Calculated properties

| Compound | Space group | Case | Method | Lowest optical phonon at the zone centre (negative if imaginary) [cm⁻¹] |
|---|---|---|---|---|
| double perovskite Sr2AlTaO6 | Fm-3m | +1.2% uniaxial strain along [001] | LDA | -78.10 |
| Ga4PAsSb2 | No. 25 | ε_[010] = -1.5%, uniaxial | vdW-DF3-opt2 | 52.71 |